Calculated properties

* Cl-modified Cu(111) (6.1 Cl nm⁻² added to the bare surface), recoil ejection of CuCl from the surface, outward-normal kick to the whole CuCl group incl. shared ligands, 9 Cu-Cu and 2 Cl-Cu bonds to the surface, Cu 1.86 Å below the highest atom, 0.66 nm² cell, 0 K, single trajectory at 6.766 eV recoil: r2SCAN molecular dynamics magnetization integrated over the atomic spheres of the CuCl at 15.18 fs 0.00 μB, magnetization integrated over the atomic spheres of the CuCl at 30.37 fs 0.00 μB, magnetization integrated over the atomic spheres of the CuCl at 45.85 fs 0.00 μB, magnetization integrated over the atomic spheres of the CuCl at 62.72 fs 0.00 μB, magnetization integrated over the atomic spheres of the CuCl at 81.31 fs 0.00 μB, magnetization integrated over the atomic spheres of the CuCl at 103.49 fs 0.00 μB